Simulation summary

At the HSE06 level, the calcium lanthanum zirconium oxide CaLa<sub>2</sub>ZrO<sub>6</sub> (space group R3) (fixed CaY<sub>2</sub>ZrO<sub>6</sub> cell) shows an average distance from each atom to its closest neighbor of 2.131 Å and a mean distance between the lanthanum site and the 6 closest atoms of 2.422 Å.
According to DSH, ZnSiPSb (space group Cc) has a computed VBM–CBM gap of 1.34 eV.
At the PBEsol level, americium disulfide (space group P2<sub>1</sub>/m) (remark: not the ground state) shows a density of states within about 0.4 eV of the Fermi energy of 1.476 states/eV per atom.
At the PBEsol level, Lu2C (space group R-3m) shows an elastic-constant Debye temperature T<sub>D</sub> of 241.1 K.
According to r²SCAN+D3(BJ), C10H7F2N3O (space group P-1) (at 0.5 GPa) (remark: doubtful) has a hole effective mass (harmonic mean over directions) of 2.099 m₀.
At the optB86b-vdW level, URuGa<sub>5</sub> intermetallic (space group P4/mmm) (remark: not the ground state) shows a magnetic moment per atom of 0.21 μB per atom.
At the HSE06 level, Gd2Pt5Si2 (space group P4/mmm) shows a shear sound speed (polycrystalline) of 2.005 km s⁻¹ and an elastic-constant Debye temperature T<sub>D</sub> of 259.0 K.
According to HSE06, CsGeSbI<sub>6</sub> (space group P312) has an a of 7.748 Å, a c lattice constant of 8.823 Å, a crystal density of 3.942 g/cm³ and an average distance from each atom to its closest neighbor of 3.112 Å.
According to optPBE-vdW, the zirconium chromium nitride Zr<sub>2</sub>CrN (space group P6<sub>3</sub>/mmc) (remark: not the ground state) has a density of states within about 0.2 eV of the Fermi energy of 0.705 states/eV per atom, a degree of spin polarisation around E<sub>F</sub> of 20.30 % and a largest on-site spin moment of 2.590 μ_B.
According to r2SCAN, the manganese iron rhodium germanide MnFeRhGe (space group F-43m) has a wavenumber of the lowest-lying optical phonon at the Brillouin zone centre (negative if imaginary) of 202.4 cm-1.
According to AM05+SOC, ThBi intermetallic (space group R-3m) (uniaxial strain ε = +2% along [0001]) has a density of states within about 0.2 eV of the Fermi energy of 1.073 states/eV per atom and an average v<sub>F</sub> of 5.428 10⁵ m/s.
At the PBEsol level, the calcium magnesium sulfide CaMgS<sub>2</sub> (space group Pmmn) (remark: without LO-TO splitting) shows a highest-frequency Γ mode without LO–TO splitting of 428 cm-1.
At the GW (G0W0 from r²SCAN) level, the vanadium molybdenum oxide V<sub>2</sub>MoO<sub>8</sub> (space group Cmm2) (uniaxial strain ε = -1.5% along [100]) shows a computed minimum direct band gap of 2.585 eV.
According to r2SCAN, VHfCN (space group R3m) (+0.75% uniaxial strain along [1-100]) has an a of 3.113 Å, a c lattice constant of 15.01 Å, a crystal density of 10.15 g/cm³, an average distance from each atom to its closest neighbor of 2.152 Å, a distance from vanadium to the closest atom in its first coordination shell of 2.105 Å and a maximum first-shell V–neighbour separation r<sub>max</sub> of 2.192 Å.
According to N12, Cu<sub>3</sub>S<sub>2</sub>Se (space group R3m) (remark: without LO-TO splitting) has a highest-frequency Γ mode without LO–TO splitting of 325 cm-1.
At the r2SCAN level, MgCdSe2 (space group P-3m1) shows an atomic volume of 22.0 Å³/atom.
At the GLLB-SC level, Zn2Cd2SSeTe2 (space group Amm2) shows a hole effective mass (harmonic mean over directions) of 0.238 m₀.
According to HSE06, the lead vanadium sulfide PbVS<sub>3</sub> (space group Cmc2<sub>1</sub>) (magnetic moments reversed on every other (001) plane) has a largest on-site spin moment of 1.037 μ_B.
At the DD-r²SCANH level, silicon(IV) bromide (space group C2/c) shows an absorption edge at α = 10 μm⁻¹ of 7.702 eV, an optical reflectance for 589 nm light of 6.585 %, a n at 589 nm of 1.690, an imaginary refractive index (589 nm) of 0.000, a n at 193 nm of 1.920 and an imaginary refractive index (193 nm) of 0.000.
At the HSE06 level, the magnesium hafnium titanium nitride Mg<sub>2</sub>HfTiN<sub>4</sub> (space group P-1) (P-1 ordering) shows a formation energy per atom of -1.54 eV atom⁻¹.
At the HSE06 level, Li4RhO4 (space group I4/m) (remark: doubtful) shows an average electron effective mass of 3.59 m₀.
At the LDA level, SrMgPt<sub>4</sub>Sn<sub>2</sub> intermetallic (space group R-3m) (under uniaxial strain of +1.5% in the [0001] direction, other dimensions fixed) shows a density of states within about 0.2 eV of the Fermi energy of 0.360 states/eV per atom.
According to HSE06, the mercury cadmium telluride Hg<sub>2</sub>Cd<sub>3</sub>Te<sub>5</sub> (space group R3m) (+2% isotropic strain within the (11-20) plane) has a computed VBM–CBM gap of 0.54 eV.
At the MACE-MPA-0 (machine-learned potential) level, Mn<sub>4</sub>CoNi<sub>15</sub> intermetallic (space group P4/mmm) shows an arithmetic mean of the Voigt and Reuss shear moduli of 100.7 GPa, a Young's modulus (Voigt–Reuss–Hill average) of 257.5 GPa, an elastic constant C<sub>11</sub> of 287.8 GPa, an elastic constant C<sub>12</sub> of 148.4 GPa, an elastic constant C<sub>13</sub> of 147.2 GPa and an elastic constant C<sub>33</sub> of 288.1 GPa.